Calculated properties

β-Si$_{3}$N$_{4}$ (P6$_{3}$/m, hexagonal), P substituting for Si complexed with an O interstitial defect ($\mathrm{P_{Si}}$–$\mathrm{O_{i}}$), charge 0, spin 1/2, about Cs symmetry, nucleus: N with 2 Si at 1.72 Å, with the most spin by DFT-HSE06 => a$_{iso}$(¹⁴N) 23.8 MHz, dipolar hyperfine coupling T of ¹⁴N (A∥ = A$_{iso}$ + 2T) 37.4 MHz, C$_{Q}$(¹⁴N) 5.25 MHz, electric field gradient asymmetry parameter 0.67, net unpaired spin inside the atomic Voronoi polyhedron 0.788 electrons, s-orbital spin population in the atom's PAW sphere 0.018 electrons